DFT results

HISS gives a regular C-C bond with added NH near the interface of SiO2 on the polar faces of 4H-SiC (model 4) (interface 1 (SiO₂ on the silicon face, (0001), of 4H-SiC), 1.1 Å into the 4H-SiC) (remark: one site in one model; a lower structure may be missing; the defect moves or rebonds away from this site; not checked against measurements) a passivation reaction energy (negative if exothermic) exchanging atoms with N2 molecules and H2 molecules (Fermi level at mid-gap of 4H-SiC) of -0.04 eV and a passivation reaction energy (negative if exothermic) from NH3, releasing H2 (Fermi level at mid-gap of 4H-SiC) of 1.18 eV.
HISS predicts that an O vacancy with added NH near the interface of Al2O3 on Al0.25Ga0.75N(0001) (0.8 Å inside the a-Al₂O₃ layer, measured from interface 1 with the Ga-face (0001) of Al₀.₂₅Ga₀.₇₅N) (remark: one site in one model; a nearby site is lower; a lower state of another sort isn't counted; a lower structure may be missing; not checked against measurements) has a passivation reaction energy (negative if exothermic) exchanging atoms with N2 molecules and H2 molecules (Fermi level at mid-gap of Al0.25Ga0.75N) of -1.63 eV and a passivation reaction energy (negative if exothermic) from NH3, releasing H2 (Fermi level at mid-gap of Al0.25Ga0.75N) of -0.40 eV.
hybrid DFT (HSE06) gives a regular Si-Si bond with added NH near the interface of SiO2 on relaxed Si0.25Ge0.75(001) (0.7 Å into the Si0.25Ge0.75 from interface 2) (remark: one site in one model; a lower structure may be missing; not checked against measurements) a passivation reaction energy (negative if exothermic) exchanging atoms with N2 molecules and H2 molecules (Fermi level at mid-gap of Si0.25Ge0.75) of -1.24 eV and a passivation reaction energy (negative if exothermic) from NH3, releasing H2 (Fermi level at mid-gap of Si0.25Ge0.75) of -0.13 eV.
DFT (r2SCAN) gives an O vacancy with added NH near the interface of SiO2 on Si(001) (model 2) (1.4 Å from interface 1 on the amorphous SiO₂ side) (remark: one site in one model; not checked against measurements) a passivation reaction energy (negative if exothermic) exchanging atoms with N2 molecules and H2 molecules (Fermi level at mid-gap of Si) of -2.37 eV and a passivation reaction energy (negative if exothermic) from NH3, releasing H2 (Fermi level at mid-gap of Si) of -1.38 eV.